First-principles data

chalcopyrite GaSb₀.₅As₀.₅ | ensemble Monte Carlo (on r²SCAN's valleys corrected by HSE06) | electron ⟨v⟩ over the first 50 nm travelled at F = 100 kV/cm: 5.71 10⁷ cm/s | electron drift velocity v_d at E = 100 kV/cm: 0.59 10⁷ cm/s
Rb3Au3P2 in R-3m | a thermal average over PBEsol's bands (fitted to HSE06's, with spin-orbit coupling) | hole transport effective mass m*_σ from HSE06 bands: 0.848 m₀
ordered Ba₀.₇₅Sr₀.₂₅O(100) slab in Pm3̄m | DFT (r2SCAN) | surface energy: 0.4 J/m²
silicon oxide phosphate (Si₅O(PO₄)₆) in R3̄, (022̄1) face | r²SCAN+rVV10 (remark: perhaps lowered by a distortion) | surface energy: 1.5 J/m²
Zr6NiBi2 in P-62m, (11-20) surface, no spin | DFT (r2SCAN) | surface energy: 1.4 J/m²
Au₄Tl₂Si in C2/m | DFT (r2SCAN) | magnetic moment per atom: 0.0 μB per atom
KAu₃Cd₂(130) slab in Cmcm | DFT (r2SCAN) | surface energy: 0.6 J/m²
Mn2TiO6 in P-31m | DFT (r2SCAN) | crystallographic density D_x: 4.96 g/cc | ΔE vs. competing phases: 30 meV atom⁻¹ | cohesive energy E_c: 5.55 eV atom⁻¹
CdIn₄I₆ in P4/mnc | DFT (r2SCAN) | magnetic moment per atom: 0.0 μB per atom
copper metavanadate (CuV₂O₆) in P1̄ | hybrid DFT (HSE06) | cutoff MFP giving half of the total lattice thermal conductivity at 300 K by the BTE with the HSE06 hybrid functional: 4.8 nm | relative weight of the four-phonon channel in the scattering of phonons that carry heat, from HSE06-based Boltzmann transport at 300 K: 22.1 % | bulk-normalised phonon thermal conductivity κ_ph/κ_ph,bulk at grain size d = 50 nm and T = 300 K (HSE06): 79.9 %
Sc₂ZnSi₂ in C2/m | DFT (r2SCAN) | cell volume per atom: 17 Å³ per atom
lead squarate (PbC₄O₄) in I4/mcm | r²SCAN+rVV10 (remark: with a line 86% as strong at 151 cm⁻¹) | position of the strongest Raman peak between 120 and 400 cm⁻¹: 195 cm-1
SrRuSi₂ in Cmcm | DFT (r2SCAN) | E_f: -0.5 eV atom⁻¹
RaSi₆N₈ in Imm2 | DFT (r2SCAN) | cell volume per atom: 12 Å³ per atom
CoPt₃Bi₈(102̄) slab in P2/m, spin polarisation off | r²SCAN+rVV10 | E_vac − E_F: 4.2 eV
AlS in R3m | r²SCAN+D4 | E_f: -1.0 eV atom⁻¹
Mg₃Nb₆O₁₁ in P3̄m1 | r²SCAN with independent particles and HSE06's gap, where absorption reaches 1 per μm (remark: by direct transitions alone, 0.49 eV above the indirect gap) | E(α = 1 μm⁻¹): 1.71 eV
Sb₃S₄Cl(201̄) slab in C2/m | DFT (r2SCAN) | surface energy: 0.1 J/m²
2H delafossite silver aluminum oxide | DFT (r2SCAN) | crystallographic density D_x: 6.28 g/cc | ΔE vs. competing phases: -59 meV atom⁻¹
BaMg₅Au₃(041) slab in Cmcm | DFT (r2SCAN) | E_vac − E_F: 3.4 eV
CuGa₃P₂Se₂ in P4̄m2 | Boltzmann equation in r²SCAN | Wigner coherence term as a fraction of the total lattice thermal conductivity at 300 K (r2SCAN, Boltzmann transport): 0.90 % | lattice thermal conductivity anisotropy ratio κ_max/κ_min at 300 K (BTE, r2SCAN): 1.82 | 300 K lattice thermal conductivity (LTC) in the lowest-κ direction from r2SCAN Boltzmann transport calculations: 6.89 W/mK | average phonon linewidth-to-frequency ratio at 300 K from the Boltzmann transport equation with r2SCAN: 1.36 % | r²SCAN-calculated mean κ_ph at 300 K: 10.64 W/mK
GaMoO3 in C2/c | r²SCAN+U | magnetic moment per atom: 0.0 μB per atom
CdAsP in I2₁2₁2₁ | r²SCAN with the gap of HSE06, with independent particles | extinction coefficient k of the film at 193 nm: 2.34 | film refractive index at 193 nm: 1.56
GdCuS₂ in P2₁/c | hybrid DFT (HSE06) | calculated energy band gap: 2.2 eV
Hf₂Ge(321) slab in I4/mcm | DFT (r2SCAN) | surface energy: 2.3 J/m²
Mo₅Mn(103) slab in P4/mmm | DFT (r2SCAN) | surface energy: 2.8 J/m²
BaSi in Cmcm | linear response in r²SCAN | electron-phonon coupling strength: 0.16
In₂V₂O₇ in C2/m, gap: HSE06, wavelength: 589, thickness: 500 | r²SCAN+U with independent particles and HSE06's gap, at 589 nm | refractive index at 589 nm (for photon energies below the direct gap): 2.648 | birefringence at 589 nm (if below the direct band gap): 1.392
Cu₄TiTe₄ in P4̄3m | DFT (r2SCAN) | E_f: -0.3 eV atom⁻¹
AgNb₂Te₄ in Pm | r²SCAN+rVV10 | calculated energy band gap: 0.0 eV
Ra3Si6O9N4 in P3 | DFT (r2SCAN) | E_f: -2.6 eV atom⁻¹
Sc₂In₂S in R3̄m | DFT (r2SCAN) | cell volume per atom: 23 Å³ per atom